Computed values

compound; space group; case; functional; result
CuIrTi₆; #200; -; v2-sregTM; density of states within about 0.2 eV of the Fermi energy 1.374 states/eV per atom
GaMo₃Nb₃Ge; #146; cell parameters taken from Nb₃Mo₃SnGe; r2SCAN meta-GGA; "density of states within about 0.2 eV of the Fermi energy 0.609 states/eV per atom; polycrystalline shear modulus in the Voigt-Reuss-Hill approximation 92.45 GPa; VRH-averaged elastic modulus E 236.0 GPa; elastic stiffness coefficient c11 296.1 GPa; elastic stiffness coefficient c12 112.4 GPa; elastic stiffness coefficient c13 121.3 GPa"
SnCoIrV; #216; -; r2SCAN meta-GGA; "density of states within about 0.2 eV of the Fermi energy 0.523 states/eV per atom; average electron speed at the Fermi level 2.184 10⁵ m/s; spin polarization P close to the Fermi level 99.97 %; highest spin moment of any atom 1.560 Bohr magnetons"
ThCr2Si2-type Rh₂BaAs₂; -; -; rev-vdW-DF2; density of states within about 0.2 eV of the Fermi energy 0.700 states/eV per atom
Ni₂Pd₃La; #191; -; LAK; density of states within about 0.2 eV of the Fermi energy 0.899 states/eV per atom
Al₂CuPt₂MnTi₂; #115; -; rev-vdW-DF2; density of states within about 0.2 eV of the Fermi energy 0.485 states/eV per atom
NiCo₇Ir₂; #156; at a pressure of 20 GPa; r2SCAN-L; "density of states within about 0.2 eV of the Fermi energy 0.957 states/eV per atom; spin polarization P close to the Fermi level -16.25 %; highest spin moment of any atom 1.686 Bohr magnetons"
PtNiNb₅Ti; #25; -; HISS+SOC; density of states within about 0.2 eV of the Fermi energy 0.530 states/eV per atom